{"compound": "LaIrPdSb2", "space_group": "Cmme", "method": "r2SCAN", "unit-cell edge length a [Å]": 6.553, "lattice parameter b [Å]": 6.563, "unit-cell edge length c [Å]": 10.42}
{"compound": "Mn2CrGeN", "space_group": "I4/mcm", "system": "(1 0 0)-oriented surface, 10.3 Å slab", "method": "r2SCAN", "density of states within about 0.2 eV of the Fermi energy [states/eV per atom]": 0.553, "electron spin polarization in an energy window around E_F [%]": 4.99, "maximum atom-resolved spin moment [Bohr magnetons]": 3.491}
{"compound": "RaO", "space_group": "Fm-3m", "system": "(1 1 0)-oriented surface, 4.0 Å slab", "method": "PBEsol", "surface formation energy [J/m^2]": 0.42}
{"compound": "Cs2Pt2NiSe4", "space_group": "Fmmm", "system": "neutral interstitial Cu atom, 36-atom supercell, referenced to the pure elements", "method": "r2SCAN", "E_f [eV]": 2.16}
{"compound": "antiperovskite Ti3AlC", "system": "Nb at the Al position, Nb doping level: 25%", "method": "HSE03", "density of states within about 0.4 eV of the Fermi energy [states/eV per atom]": 0.489}
{"compound": "Cu2HgGeS2Se2", "space_group": "Fmm2", "system": "(110) surface, 11.2 Å film", "method": "HSE12", "E_vac − E_CBM [eV]": 5.49}
{"compound": "Ni", "system": "Nb on a lattice site, 1-in-27 replacement", "method": "r2SCAN", "density of states within about 0.4 eV of the Fermi energy [states/eV per atom]": 1.119, "electron spin polarization in an energy window around E_F [%]": -70.43, "maximum atom-resolved spin moment [Bohr magnetons]": 0.848}
{"compound": "wurtzite InAs", "space_group": "P63mc", "method": "TASK", "direction-averaged hole mass m_h (harmonic mean) [mₑ]": 0.112, "experimental value": "InAs (zincblende, F-43m): hole mass = 0.41 m_e (300 K)"}
{"compound": "GdAu2Si2", "space_group": "I4/mmm", "system": "(1 0 0)-oriented surface, 4.2 Å slab", "method": "HSE06", "remark": "doubtful: it includes the strain energy of another functional's geometry", "surface formation energy [J/m^2]": 1.18}
{"compound": "Ti8Ta4Co3Ni", "space_group": "I4/mmm", "method": "MACE-MPA-0 (machine-learned potential)", "volume [Å³/atom]": 15.4}
{"compound": "V3PdCu", "space_group": "I4mm", "method": "PBEsol", "elastic stiffness c33 [GPa]": 268.2, "elastic stiffness c44 [GPa]": 67.02, "VRH Poisson's ratio": 0.365, "polycrystalline longitudinal sound velocity [km/s]": 5.808, "S-wave velocity of the polycrystalline material [km/s]": 2.679, "Debye temperature (elastic) [K]": 382.7}
{"compound": "Ga3Al2As3Sb2", "space_group": "Cm", "method": "PET-MAD-S 1.6 (machine-learned potential)", "volume [Å³/atom]": 25.2}